Simulation summary

| Crystal | Space group | Case | Functional | Remark | Result |
|---|---|---|---|---|---|
| gaseous ZrCl(OH) | - | name: chloro(hydroxo)zirconium | r2SCAN-D4//ωB97X-D3(BJ) | not checked against measurements; a ground state's spin is unsure; not a one-electron transition, so may not be a spectrum's first strong band | vertical ionisation energy (VIE) 7.05 eV |
| low-density amorphous InGaZnO₄ (4.75 g/cm³) | - | In atom (neighbours O at 2.08, 2.20, 2.25 and 2.30 Å; nearest metal Ga at 2.91 Å; 2.83 Å from the defect) with the most spin in its sphere at an O vacancy holding one H (charge 0; as H on metal; the missing O was bonded to 1 In, 1 Ga and 1 Zn; nearest metals Zn at 1.7 Å, Ga at 1.9 Å, In at 2.8 Å, Ga at 3.2 Å and Zn at 3.7 Å) | HSE06 on r2SCAN geometries | a learned potential made the glass; it may ionize in a larger cell; this form is never the stable one in HSE06 | s-like net spin within the atom's PAW radius 0.166 electrons; p spin population ρp inside the atom's PAW sphere 0.058 electrons; spin-up minus spin-down d occupation in the atom's PAW sphere 0.010 electrons |
| tetragonal (P4mm) BaTiO₃(001) sandwiched between short-circuited V(001) electrodes | - | 17 cation planes thick, ending in TiO2, bcc V strained to fit the film, abrupt single-domain model, planes counted from the interface that the polarization points away from | r2SCAN+rVV10 | not checked against measurements; the electrode is strained by up to 5.9% | layer-averaged cation Bader charge (cation layer 7) 2.29 e; layer-averaged cation Bader charge (cation layer 8) 1.56 e; layer-averaged cation Bader charge (cation layer 9) 2.29 e; layer-averaged cation Bader charge (cation layer 10) 1.56 e; layer-averaged cation Bader charge (cation layer 11) 2.29 e; layer-averaged cation Bader charge (cation layer 12) 1.56 e |
| clean Ru(0001) | - | reaction Ru(C6H6)(chd) → Ru(chd)* + C6H6* (Ru(C6H6)(chd) = (benzene)(1,3-cyclohexadiene)ruthenium) at a full inhibitor layer of butanethiol (bound by BuSH → C4H9S* + ½ H2; 5.7 per nm²), 1.57 nm² cell, gas at 10 Pa | transition-state theory on optB88-vdW//r2SCAN+rVV10 | not checked against measurements; a surface atom is drawn up, over an unknown barrier; from a constrained structure, not a true saddle; the top may be a constrained point on the way into the layer; with estimated vibrations | log10(k/s⁻¹) from the adsorbed state at 250 °C -54.3 |
| a free-standing (101) film of 5 cation layers cut from tetragonal (P42/nmc) HfO2 | - | indexed on a 3.6 × 3.6 × 5.2 Å cell, at +3% biaxial strain, bare, held to its symmetry | r2SCAN+rVV10 | not checked against measurements | bulk in-plane stress parallel to the 7.34 Å cell axis at the film's strain (negative if compressive) 9.03 GPa; bulk stress σyy at the same strain (y in-plane and perpendicular to the 7.34 Å cell edge, tension positive) 3.84 GPa; magnitude of σxy in the identically strained bulk (x along the 7.34 Å cell edge, y in-plane) 0.00 GPa |
| diamond cubic silicon | Fd3̄m | O-C pair (Oᵢ–Cᵢ), charge +1, spin 1/2, about Cs symmetry, nucleus: Si with 4 Si at 2.32 to 2.36 Å, 3.42 Å from the atom with the most spin, mean of 2 alike | HSE | sensitive to the k-mesh; rough, as it's sensitive to the k-mesh; the isotropic part lacks core polarization | ²⁹Si principal hyperfine coupling constant (smallest in magnitude) -20.6 MHz; ²⁹Si hyperfine parameter A2 (principal values ordered by magnitude) -21.1 MHz; ²⁹Si HF tensor principal value Aii (largest in magnitude) -36.9 MHz |
| sphalerite-type Al₀.₈₃Sc₀.₁₇N with Lu occupying 16.7% of the cation sublattice | - | stress-free, one quasi-random Al32Sc8Lu8N48 cell | r2SCAN+rVV10 | not checked against measurements | ΔE vs. wurtzite (B4) 107.1 meV per formula unit |
| ordinary Ge–Ge bond in the vicinity of the Ge(001)/GeO₂ interface | - | 1.1 Å into the Ge from interface 1, total charge 0, reaction: Ge-Ge + H2 → Ge-H + H-Ge | r2SCAN + harmonic transition-state theory | one path at one site in one model; the reactants have a lower arrangement; only H's modes are counted; no tunnelling; not checked against measurements | KIE (kH/kD) of the forward reaction at 125 °C 3.7; KIE (kH/kD) of the forward reaction at 400 °C 2.6 |
| the gas-phase reaction BH → B + H | - | - | PBE0-D3(BJ) | - | r(B-H), leaving ligand, reactant geometry 1.234 Å; Σ(Wiberg-Mayer bond orders) to the leaving ligand 1.00; relaxed force constant of the breaking bond 301 N/m; Q_Bader(L), L = leaving ligand, reactant geometry -0.68 e; vertical bond dissociation energy, electronic energy only 340 kJ mol⁻¹ |
| pair of neutral Mg and Hg atoms in vacuum | - | lowest electronic state found, relative to the separate atoms | scalar-relativistic LDA | not checked against measurements | potential energy of interaction with the atoms 2 Å apart 2.376 eV; potential energy of interaction with the atoms 2.2 Å apart 0.958 eV; potential energy of interaction with the atoms 2.4 Å apart 0.265 eV; potential energy of interaction with the atoms 2.6 Å apart -0.059 eV; potential energy of interaction with the atoms 2.8 Å apart -0.195 eV; potential energy of interaction with the atoms 3 Å apart -0.238 eV |
| MoH2Cp2 adsorbed on Si-terminated tetragonal MoSi2(112) | - | - | detailed balance with unit sticking on rev-vdW-DF2 | this method missed its lab check on binding energies; some starts fell apart, so it may be short-lived | log10(kd/s⁻¹) for desorption at 200 °C 3.9; log10(kd/s⁻¹) for desorption at 300 °C 6.2; log10(kd/s⁻¹) for desorption at 400 °C 7.8 |
| Pca2₁ Hf₀.₇₅Zr₀.₂₅O₂ with an uncompensated oxygen-vacancy concentration of 4.69% of the O sublattice | - | stress-free, one quasi-random Hf24Zr8O61 cell | r²SCAN | not checked against measurements | ⟨ε^S⟩, static relative permittivity 23.4; average ion-clamped dielectric constant ε∞ 5.50; static dielectric tensor component ε11 at fixed strain, with 1 along the long axis a 20.2; ε22^S (static) 25.1; static k value along the polar c axis at fixed strain 24.9 |
| a free-standing (01-12) film of 3 cation layers cut from α (corundum, R-3c) Al2O3 | - | indexed on a 4.8 × 4.8 × 13.0 Å cell, bare | HSE06 on r2SCAN+rVV10 geometries | this method missed its lab check; the k-mesh can miss a band edge | bulk-referenced IP of the surface with the higher vacuum energy 9.71 eV; bulk-based ionization potential (IP) of the surface with lower E_vac 7.78 eV |
| monoclinic P21/c HfO₂ with 6.25% cation-site Mg doping and 3.12% of O sites vacant for charge compensation | - | clamped to the polar phase's (111) plane at +2% biaxial strain, in its own lowest orientation, one quasi-random Hf30Mg2O62 cell | r²SCAN | not checked against measurements | ⟨ε^S⟩, static relative permittivity 18.6; strain-clamped static relative permittivity normal to the film, long axis at about 55° and twofold axis at about 55° to the normal, which lies in the obtuse angle 18.3; average ion-clamped dielectric constant ε∞ 4.53; lowest eigenvalue of the clamped static dielectric tensor 15.6; intermediate principal static dielectric constant at constant strain 18.8; maximum principal value of the clamped static dielectric tensor (constant strain) 21.5 |
| pair of neutral Li and B atoms in vacuum | - | lowest electronic state found, head-on collision, by centre-of-mass energy | scalar-relativistic PBE0 | not checked against measurements | closest-approach distance at 1000 eV 0.1211 Å; closest-approach distance at 3000 eV 0.0539 Å |
| F⁻ coordination to aqueous [AlF₄(H₂O)₂]⁻ that releases H₂O and forms [AlF₅(H₂O)]²⁻ | - | - | ωB97M-V/SMD//B3LYP-D4 with 12 explicit outer waters | this method missed its lab check; the method's mean absolute error on like measurements is 1.8 log units | log K for binding at 25 °C -2.4; ΔrG° at 25 °C 13.7 kJ mol⁻¹ |
| the gas-phase ion-pair formation e⁻ + Rh(CO)(PF3) → Rh(PF3)⁻ + CO⁺ + e⁻ | - | - | r2SCAN-D4//ωB97X-D3(BJ) | not checked against measurements | thermochemical onset at 0 K 14.27 eV |
| Sb-substituted SnO₂ (P42/mnm, Sn-site dopant fraction x = 4.17%, N_Sb = 1.1×10²¹ cm⁻³) | - | periodic array of neutral dopants, at the undoped r2SCAN lattice, no spin-orbit coupling | LAK on r2SCAN geometries | the same calculation in HSE06 missed its lab check | m*_opt (electrons) 0.404 m0; ωp (unscreened) 1.98 eV |
| A-type lanthana | - | O-H pair (Oᵢ–Hᵢ), charge 0, spin 1/2, about Cs symmetry, nucleus: La with 7 O at 2.32 to 2.68 Å, 2.32 Å from the atom with the most spin | PBEsol on HSE06 geometries | this charge is never the stable one | Voronoi spin population of the atom 0.031 electrons |
| amorphous WO₃ with 4.1 OH/nm² (model of the native oxide on W) | - | reaction Ru(tmm)(CO)3 → Ru(tmm)(CO)2* + CO (Ru(tmm)(CO)3 = tricarbonyl(trimethylenemethane)ruthenium) at a full inhibitor layer of butylphosphonic acid (bound by BuPO3H2 + OH* → PC4H10O3* + H2O; 1.4 per nm²), 1.46 nm² cell, gas at 10 Pa | transition-state theory on HSE06-D3(BJ)//r2SCAN+rVV10 | not checked against measurements; an unconfirmed saddle; one patch of a glass that a learned potential made; with estimated vibrations | log10(k/s⁻¹) from the adsorbed state at 250 °C -3.8 |
| SiH₂F adsorbed at the Ni-terminated (100) face of δ-Ni₂Si, with axes b < a < c | - | - | rev-vdW-DF2 | this method missed its lab check | energy of formation from HF(g), SiH₄(g) and H₂(g) -3.00 eV |
| gas-phase dissociative electron attachment e⁻ + Zn(NEtMe)2 → Zn(NEtMe)⁻ + NEtMe | - | - | PBE0-D3(BJ)//ωB97X-D3(BJ) | not checked against measurements | thermochemical onset at 0 K 1.60 eV |
| clean InP(001)-2×4 with mixed dimers | - | reaction Zn(CH3)2(g) → ZnCH3* + CH3* (dissociative adsorption; ZnCH3 goes to the P atom and CH3 to the In atom) at the two atoms of one dimer (bare In and bare P), 2.77 nm² cell | RPBE//r2SCAN+rVV10 | not checked against measurements | reactant adsorption energy (negative if bound) 0.23 eV; reaction energy from separated reactants to product -0.59 eV |
| elementary step CF₂C(O)CCO* + * → CFC(O)CCO* + F* on Cu(111) | - | - | rev-vdW-DF2 | - | C-F separation at the saddle point for the dissociating bond 2.15 Å; magnitude of the TS imaginary frequency with the slab atoms held fixed 198 1/cm; net QTAIM charge on the adsorbate in the transition state -1.09 e; ZPE correction to the forward barrier -0.05 eV |
| amorphous TiO₂ with 4.1 OH/nm² | - | bis(ethylcyclopentadienyl)ruthenium adsorbed on a full inhibitor layer of acetic acid (bound by AcOH + OH* → C2H3O2* + H2O; 4.1 per nm²), 1.46 nm² cell, gas at 10 Pa | transition-state theory on r2SCAN+rVV10 | not checked against measurements; one patch of a glass that a learned potential made; with estimated vibrations | log10 of the equilibrium fractional coverage by the intact molecule at 250 °C, ignoring reactions -5.7 |
| N-site Se substitutional in a freestanding hexagonal BN sheet | - | - | dielectric-dependent range-separated hybrid r2SCAN | the conduction band edge is a weakly bound state; such values missed their lab check | (+/0) charge transition level below the CBM 3.40 eV; (0/−) charge transition level below the CBM 1.93 eV |
| the gas-phase dissociative ionization e⁻ + ZnCl2(NCMe) → ZnCl(NCMe) + Cl⁺ + 2 e⁻ | - | NCMe: acetonitrile | ωB97M-V//ωB97X-D3(BJ) | not checked against measurements | thermochemical onset at 0 K 17.59 eV |
| gaseous Sb(SH)2 | - | name: bis(sulfanyl)antimony | r2SCAN-D4//ωB97X-D3(BJ) | not checked against measurements | vertical ionisation energy (VIE) 7.37 eV; adiabatic IE 7.29 eV; vertical first electron affinity 1.09 eV; adiabatic EA 1.74 eV; vertical detachment energy (VDE) of the anion 1.89 eV |
| amorphous HfO2 between TaN(001) electrodes with 4.8 more O per nm² | - | O atom (bonded to 4 Hf at 2.06 to 2.56 Å; 3.8 Å into the amorphous HfO2 from the electrode's outer plane) in a stack | r²SCAN | one small model of the interface; the stack has a lower, rebuilt form | ground-state atoms-in-molecules (AIM) charge on O -1.34 e; change in the atom's electron count on creating its core hole, for bands within about 1 eV of the Fermi level 0.00 |
| cobalt (Co) | Fm3̄m | bound vacancy–carbon pair, ferromagnetic, vacancies in equilibrium, under 1 bar each of CH4 and H2, if no compound forms | PBEsol on rescaled RPBE geometries | not checked against measurements | log10 of the carbon solubility (atoms per host atom) at 100 °C -34.3; log10 of the carbon solubility (atoms per host atom) at 400 °C -16.3; log10 of the carbon solubility (atoms per host atom) at 800 °C -7.7 |
| clean C54 TiSi₂(001) surface | - | C atom (bonded to 3 H and Pt; one of 2 alike) of intact adsorbed Pt(MeCp)Me3, coverage 0.64 per nm² | RPBE ΔSCF on r2SCAN+rVV10 geometries | not checked against measurements; the thin slab distorts; the surface is metastable, as it has a lower form; partly dissociated, with a bond stretched by over 18%; at best metastable, as a reacted form is lower | ΔBE(C 1s) vs. C bonded to 3 H and Pt in MeCpPtMe3(g), after adding the work function Φ of the adsorbate-free surface -2.35 eV |
| perovskite compound SrTiO₃ | - | (110) film clamped to the lattice of BaSnO3, space group Cc | r2SCAN+rVV10 | not checked against measurements | average Sr–ligand bond length 2.766 Å; minimum bond length around Sr 2.605 Å; effective number of neighbours coordinating strontium 10.3; maximum strontium offset with respect to its site in the ideal structure 0.26 Å; average Ti–ligand bond length 1.925 Å; minimum bond length around Ti 1.847 Å |